formula, case, theory, remark, φBn at the interface where P points from the electrode into the film [eV], electron Schottky barrier height with polarization pointing toward the interface [eV]
short-circuited TiN(111)/Hf0.5Zr0.5O2(001)/TiN(111) capacitor with a polar Pca2_1 film and Ti-terminated electrodes, "8-cation-plane film, ordered alloy, TiN (rock salt) strained in-plane to the film, abrupt interfaces, single domain, P referenced to cubic fluorite, top interface short of 1/2 O per outermost cation, P pointing toward the top interface", HSE06 band edges on the r2SCAN+rVV10 line-up, this method missed its lab check; the film became distorted at an interface, 1.41, 0.88